Computed values

Br6CdCeK in #163
functional: r2SCAN+U
site moments (Ce): 1.01 μB

Bi3CuLa5 in #193
functional: r2SCAN+rVV10
site moments (Cu): 0.10 μB
site moments (Bi): -0.04 μB

Ce2Rb3S6Y in #12
functional: r2SCAN+rVV10
site moments (Ce): 0.99 μB

Br4ClPu2 in #166
functional: r2SCAN+rVV10
site moments (Pu): 5.10 μB

FeThF6 in I4/mmm
functional: r2SCAN+U
site moments (Fe): 3.47 μB

AgBr6Cl2Pb3 in #12
functional: r2SCAN+rVV10
site moments (Ag): 0.26 μB

F6In2O2 in #69
functional: r2SCAN+rVV10
site moments (O): 0.57 μB

H6Li2MnNa in #146
functional: r2SCAN meta-GGA
site moments (Mn): 1.50 μB

CrCuO6Sb in #102
functional: r2SCAN+U
site moments (Cu): 1.04 μB
site moments (Cr): -1.69 μB

La3SnAs in Pnma
functional: r2SCAN+rVV10
site moments (Sn): -0.03 μB

Rb3TiBr6 in P21/c
functional: r2SCAN+U+rVV10
site moments (Ti): 0.89 μB

BCr2Pt6 in #225
functional: r2SCAN meta-GGA
site moments (Cr): 3.52 μB
site moments (Pt): 0.04 μB

Ag2Ba8Ga in #8
functional: r2SCAN meta-GGA
site moments (Ga): -0.12 μB

C22H32CuF2N4O6 in #2
functional: r2SCAN+rVV10
site moments (Cu): 0.63 μB

VCr14Fe in Cmmm
functional: r2SCAN meta-GGA
site moments (V): 1.73 μB
site moments (Fe): 3.03 μB

BiMnO6W in #9
functional: r2SCAN+U
site moments (Mn): 3.33 μB

NiO9Rh2Sr3 in #164
functional: r2SCAN+U
site moments (Ni): 1.67 μB
site moments (Rh): 0.98 μB

Ni2Pd5Pt2 in C2/m
functional: r2SCAN meta-GGA
site moments (Ni): 1.16 μB
site moments (Pt): 0.39 μB

F11Nb2Pb in #72
functional: r2SCAN meta-GGA
site moments (Nb): 0.24 μB

Sc4Mg5Zr4 in I4/m
functional: r2SCAN meta-GGA
site moments (Sc): 0.44 μB
site moments (Zr): 0.05 μB

O4RhSr2 in #139
functional: r2SCAN meta-GGA
site moments (Rh): 0.60 μB

AgBr6MnTl2 in #12
functional: r2SCAN+U+rVV10
site moments (Ag): -0.18 μB
site moments (Mn): 4.28 μB

Co2O12RuSr6 in #12
functional: r2SCAN+U
site moments (Co): 1.72 μB
site moments (Ru): 1.48 μB

IrMnNbRu in #216
functional: r2SCAN meta-GGA
site moments (Mn): 3.97 μB
site moments (Ru): 0.51 μB
site moments (Ir): 0.35 μB